Calculated properties

Within r2SCAN+rVV10, Sc- and Nb-codoped o-Hf₀.₅Zr₀.₅O₂ (Pca2₁), Sc at 12.5% and Nb at 12.5% of the cation sublattice (zero external stress, one Hf₁₂Zr₁₂Sc₄Nb₄O₆₄ SQS supercell, one domain, index 1 for the long axis and 3 for the polar axis, pointing along P relative to fluorite) (remark: not checked against measurements) is found to have a piezoelectric charge constant d33 of -2.1 pm/V, a piezoelectric charge constant d31 of -4.4 pm/V, a piezoelectric charge constant d32 of -2.7 pm/V, a piezoelectric charge constant d15 of -4.1 pm/V, a piezoelectric charge constant d24 of 8.0 pm/V and a d33,f with in-plane substrate clamping, along c of -4.15 pm/V.
Within r2SCAN+rVV10, polar orthorhombic (Pca21) ZrO2 with Sc on 3.12% of the cation sites and Nb on 3.12% of the cation sites (stress-free, one quasi-random Zr30ScNbO64 cell, single domain, axis 1 the long one and 3 along the polarization as counted from fluorite) (remark: not checked against measurements) is found to have a piezoelectric charge constant d33 of -2.6 pm/V, a piezoelectric charge constant d31 of -3.0 pm/V, a piezoelectric charge constant d32 of -3.1 pm/V, a piezoelectric charge constant d15 of -3.2 pm/V, a piezoelectric charge constant d24 of 8.5 pm/V and a d33,f with in-plane substrate clamping, along c of -4.46 pm/V.
Within PBEsol, cadmium-doped wurtzite ZnO (8.33% of cation sites) (single-domain, fully relaxed Zn₄₄Cd₄O₄₈ supercell, one special quasi-random structure) (remark: the same calculation in r2SCAN+rVV10 missed its lab check; the gap is narrow, which makes responses unsure) is found to have a piezoelectric charge constant d33 of 13.3 pm/V, a piezoelectric charge constant d31 of -6.6 pm/V, a piezoelectric charge constant d15 of -14.9 pm/V and a d33,f with in-plane substrate clamping, along c of 6.27 pm/V.
Within r2SCAN, polar orthorhombic Hf₀.₅Zr₀.₅O₂ (space group 29) with cation-site Yb at 18.8% and compensating O vacancies on 4.69% of the O sublattice (zero external stress, one Hf₁₃Zr₁₃Yb₆O₆₁ SQS supercell, one domain, index 1 for the long axis and 3 for the polar axis, pointing along P relative to fluorite) (remark: not checked against measurements; the polar phase is strongly distorted) is found to have a piezoelectric charge constant d33 of -0.5 pm/V, a piezoelectric charge constant d31 of 0.7 pm/V, a piezoelectric charge constant d32 of -1.7 pm/V, a piezoelectric charge constant d15 of 3.1 pm/V, a piezoelectric charge constant d24 of 10.7 pm/V and a d33,f with in-plane substrate clamping, along c of -0.93 pm/V.
polar orthorhombic (Pca21) HfO2 with Zn on 9.38% of the cation sites and compensating vacancies on 4.69% of the O sites (stress-free, one quasi-random Hf29Zn3O61 cell, single domain, axis 1 the long one and 3 along the polarization as counted from fluorite) was studied in r2SCAN+rVV10 (remark: not checked against measurements), where its piezoelectric charge constant d33 equals -2.0 pm/V, its piezoelectric charge constant d31 equals 1.0 pm/V, its piezoelectric charge constant d32 equals -2.2 pm/V, its piezoelectric charge constant d15 equals 2.5 pm/V, its piezoelectric charge constant d24 equals 11.8 pm/V and its d33,f with in-plane substrate clamping, along c equals -2.48 pm/V.
polar orthorhombic (Pca21) HfO2 with B on 12.5% of the cation sites and compensating vacancies on 3.12% of the O sites (stress-free, one quasi-random Hf28B4O62 cell, single domain, axis 1 the long one and 3 along the polarization as counted from fluorite) was studied in PBEsol (remark: not checked against measurements), where its piezoelectric charge constant d33 equals -1.3 pm/V, its piezoelectric charge constant d31 equals -3.4 pm/V, its piezoelectric charge constant d32 equals -1.1 pm/V, its piezoelectric charge constant d15 equals -4.1 pm/V, its piezoelectric charge constant d24 equals 4.2 pm/V and its d33,f with in-plane substrate clamping, along c equals -2.58 pm/V.
Within PBEsol, wurtzite GaN with Ca on 4.17% of the cation sites and Hf on 4.17% of the cation sites (stress-free, one quasi-random Ga44Ca2Hf2N48 cell, single domain) (remark: the same calculation in r2SCAN+rVV10 missed its lab check) is found to have a piezoelectric charge constant d33 of 4.2 pm/V, a piezoelectric charge constant d31 of -2.0 pm/V, a piezoelectric charge constant d15 of -3.6 pm/V and a d33,f with in-plane substrate clamping, along c of 2.94 pm/V.
Within r2SCAN+rVV10, wurtzite ZnO with 25% Li and 25% B on the cation sublattice (single-domain, fully relaxed Zn₂₄Li₁₂B₁₂O₄₈ supercell, one special quasi-random structure) (remark: this method missed its lab check) is found to have a piezoelectric charge constant d33 of 16.9 pm/V, a piezoelectric charge constant d31 of -7.8 pm/V, a piezoelectric charge constant d15 of -9.5 pm/V and a d33,f with in-plane substrate clamping, along c of 8.62 pm/V.
Within HSE06, wurtzite Al₀.₆₇Sc₀.₃₃N with 4.17% Ca and 4.17% Si on the cation sublattice (single-domain, fully relaxed Al₂₈Sc₁₆Si₂Ca₂N₄₈ supercell, one special quasi-random structure) (remark: the same calculation in r2SCAN+rVV10 missed its lab check) is found to have a piezoelectric charge constant d33 of 21.5 pm/V, a piezoelectric charge constant d31 of -8.0 pm/V, a piezoelectric charge constant d15 of -2.9 pm/V and a d33,f with in-plane substrate clamping, along c of 11.42 pm/V.
Within r2SCAN+rVV10, wurtzite Al₀.₇₅Sc₀.₂₅N with 8.33% Ca and 8.33% Zr on the cation sublattice (single-domain, fully relaxed Al₂₈Sc₁₂Zr₄Ca₄N₄₈ supercell, one special quasi-random structure) (remark: this method missed its lab check) is found to have a piezoelectric charge constant d33 of 28.1 pm/V, a piezoelectric charge constant d31 of -10.4 pm/V, a piezoelectric charge constant d15 of -3.0 pm/V and a d33,f with in-plane substrate clamping, along c of 13.85 pm/V.
wurtzite GaN with 25% Zn and 25% Ti on the cation sublattice (single-domain, fully relaxed Ga₂₄Zn₁₂Ti₁₂N₄₈ supercell, one special quasi-random structure) was studied in r2SCAN (remark: the same calculation in r2SCAN+rVV10 missed its lab check), where its piezoelectric charge constant d33 equals 5.1 pm/V, its piezoelectric charge constant d31 equals -2.2 pm/V, its piezoelectric charge constant d15 equals -2.4 pm/V and its d33,f with in-plane substrate clamping, along c equals 3.32 pm/V.
wurtzite AlN with Zn on 8.33% of the cation sites and Si on 8.33% of the cation sites (stress-free, one quasi-random Al40Zn4Si4N48 cell, single domain) was studied in r2SCAN+rVV10 (remark: this method missed its lab check), where its piezoelectric charge constant d33 equals 4.8 pm/V, its piezoelectric charge constant d31 equals -2.0 pm/V, its piezoelectric charge constant d15 equals -2.7 pm/V and its d33,f with in-plane substrate clamping, along c equals 3.67 pm/V.